Calculated properties

According to r²SCAN+rVV10 on rescaled r²SCAN geometries, N trapped at a vacancy of Hf in HfB2 (P6/mmm) (N next to 2 B) (remark: not checked against measurements) has an E_b of interstitial N to the vacancy (no ZPE, E_b > 0 for attraction) of 1.09 eV and a zero-point-corrected vacancy binding energy E_bind of interstitial N (ZPE from r2SCAN, positive when binding is favorable) of 1.11 eV. According to r2SCAN, N at a vacancy trap on the Mo sublattice of MoP (molybdenum phosphide) (P-6m2, No. 187) (nitrogen with 3 P and 1 Mo in its coordination shell) (remark: not checked against measurements) has an E_b of interstitial N to the vacancy (no ZPE, E_b > 0 for attraction) of 0.87 eV and a binding energy E_b between the vacancy and the N interstitial (zero-point vibrations included, positive if binding is favourable) of 0.90 eV.